Rb<sub>2</sub>Mo<sub>3</sub>O<sub>9</sub>(SeO<sub>3</sub>) [P6<sub>3</sub>] | r2SCAN | elastic shear modulus: 19.3 GPa | elastic modulus: 50.6 GPa | ν: 0.31 | density ρ: 4.35 g/cm3 | B: 36.8 GPa | universal anisotropic index: 3.0
Ba<sub>5</sub>Al<sub>4</sub>Bi<sub>5</sub> [P4nc] | r²SCAN+rVV10 | theoretical band gap with SOC: 0.00 eV
Al2(HPO3)3 [P63/m] | r2SCAN | effective mass of electrons: 2.40 m_e
SrLaAgS<sub>3</sub> [Cmcm] | r²SCAN+rVV10 shifted to the HSE06 gap | optical absorption edge at 1 μm⁻¹ (direct transitions only): 3.18 eV | theoretical absorption onset energy minus bandgap: 0.47 eV | optical absorption edge at 10 μm⁻¹ (direct transitions only): 3.84 eV | absorption coefficient at 589 nm from direct transitions: 0.00 per μm | ideal solar conversion efficiency of a 0.5 micron thick PV cell without phonon-assisted absorption: 2.9 %
Zr<sub>4</sub>AlGeC<sub>2</sub> [P-6m2] | r2SCAN | D(E<sub>F</sub>): 0.36 per eV per atom
Sc<sub>6</sub>GeTe<sub>2</sub> [Pnma] | r2SCAN | atomic volume: 23.0 Å³/atom
HgCdS<sub>2</sub> [P2<sub>1</sub>/m] | r²SCAN + SOC | r2SCAN band gap with spin-orbit coupling: 0.93 eV
IrGa3 [Imm2] | r2SCAN | mean imaginary dielectric constant ε₂ due to interband transitions at wavelengths of 800 to 2500 nm: 20